DFT results

rhombohedral Sr3Bi2 in R-3c, rhombohedral, neutral Xe_i defect, periodic cell with 30 atoms; r2SCAN; largest shift of a host atom: 0.495 Å
Pt2Ge in P31m, Ga substituting for Pt (11-fold site), 1 in 18; r2SCAN; substitution energy: 0.26 eV
tetragonal Ru4FeIr4 (101) in I4/mmm, tetragonal, slab thickness = 13.6 Å; r2SCAN; net magnetic moment: 0.30 μB per atom
rhombohedral Ti2AlC in R-3m, rhombohedral; LDA; density of states within about 0.4 eV of the Fermi level: 0.466 states/eV per atom
YAu in P21/m; LDA; density of states within about 0.4 eV of the Fermi level: 0.657 states/eV per atom
cubic Hg4Po3Te in Pm-3m, cubic; r2SCAN; density: 10.79 g/cm³; mean distance to the nearest neighbour: 3.106 Å; lattice constant a: 6.211 Å; mean distance from Po to its 6 nearest neighbours: 3.106 Å; mean distance from Te to its 6 nearest neighbours: 3.106 Å
hexagonal Sc3O in P6_322, hexagonal; mBEEF; density of states within about 0.4 eV of the Fermi level: 1.151 states/eV per atom
orthorhombic ordered MgS0.5Se0.5 in Pmn2_1, orthorhombic; GW (G₀W₀@r2SCAN); calculated band gap: 4.59 eV